Calculated properties

Within HISS, a neutral Se vacancy (site 1 of 2) in a sheet of Zr3Se4Te2 (27-atom cell) is found to have an ionization potential of 4.88 eV.
A (10-10) slab of rhombohedral NiGaF6 (nickel gallium fluoride) [R-3, No. 148] (7.1 Å film) was studied in BEEF-vdW, where its ionization potential equals 9.29 eV.
Within PBEsol, the (100) surface of SrAu2ZnGa [I-4m2] (10.7 Å film) is found to have a density of states within about 0.2 eV of the Fermi level of 0.545 states/eV per atom.
Within r2SCAN, a (10-10) thin film of Ti2ZnN (titanium zinc nitride) (about 13 Å thick) is found to have a density of states within about 0.2 eV of the Fermi level of 0.633 states/eV per atom.